First-principles data

Compound	Symmetry	Case	Method	Formation enthalpy [eV]
Cd3ZnTe4	No. 215	V_Zn (q = 0), Zn-rich	r²SCAN+rVV10	2.7
triclinic CaSi2O5	-	V_Ca (q = 0), 2i, frac. coords. 0.11 0.53 0.21, μ_Ca at the Ca-rich limit	r2SCAN	10.4
NiPdF6	No. 148	V_Ni (q = 0), Ni-rich	r²SCAN+U	7.8
olivine-type Ca2SiS4	-	V_S (q = 0), S-rich chemical potential, lattice site 4c, frac. coords. [0.05, 0.25, 0.72]	r2SCAN	3.4
CaAuGa	No. 62	V_Au (q = 0), Au-rich	r2SCAN	2.2
Cd2ZnSe2S	Cmc21	neutral Se vacancy, Se-rich	r²SCAN+rVV10	2.9
Sc4PtCu2Al	R-3m	neutral Al vacancy, Al-rich	r2SCAN	1.8
TlNbOBr4	No. 5	V_Br (q = 0), Br-rich chemical potential, lattice site 4c, frac. coords. [0.14, 0.49, 0.34]	r²SCAN+rVV10	2.1
WPt2	Immm	neutral Pt vacancy, Pt-rich	r2SCAN	2.3
Cu3PSe4	Pmn21	neutral Se vacancy, site 2a at 0 0.15 0.62, Se-rich	r2SCAN	1.5
Lu2O3	Ia-3	neutral Lu vacancy, site 24d at 0.28 0 0.25, Lu-rich	r2SCAN	13.9
chalcopyrite AgGaSe2	No. 122	V_Se (q = 0), Se-rich	r2SCAN	2.5
TaW7	No. 123	V_W (q = 0), 4i, frac. coords. 0 0.5 0.25, μ_W at the W-rich limit	r2SCAN	4.0
MoP2	No. 36	V_P (q = 0), Wyckoff position 4a at (0, 0.3, 0.2), P-rich limit	r2SCAN	3.1
Y3Sc2Al3O12	No. 230	V_O (q = 0), O-rich	r2SCAN	6.8
LaNbO3(TeO3)	No. 2	V_Nb (q = 0), 2i, frac. coords. 0.32 0.04 0.8, μ_Nb at the Nb-rich limit	r2SCAN	12.9
IrS2	No. 62	V_S (q = 0), S-rich chemical potential, lattice site 4c, frac. coords. [0.49, 0.25, 0.72]	r2SCAN	2.4
LaMn2Ge2	No. 139	V_La (q = 0), La-rich	r2SCAN	4.1
SrNb4O6	No. 123	V_Nb (q = 0), Wyckoff 1d, x = 0.5, y = 0.5, z = 0.5, niobium-rich growth conditions	r2SCAN	1.5
columbite-type ZnV2O6	-	v_O (q = 0), 8d site (0.25, 0.36, 0.4), O-rich conditions	r2SCAN	3.3
Sc6FeTe2	P-62m	neutral Te vacancy, Te-rich	r2SCAN	4.3
TlTaOBr2Cl2	No. 5	V_Tl (q = 0), Tl-rich	r²SCAN+rVV10	2.9
La3TiSb5	No. 193	V_Sb (q = 0), 4d site at (1/3, 2/3, 0), Sb-rich limit	r²SCAN+rVV10	1.9
Cu2HgSnTe3S	No. 8	V_Te (q = 0), 4b lattice site, (x, y, z) = (0.13, 0.25, 0.77), Te-rich chemical potential limit	r²SCAN+rVV10	1.4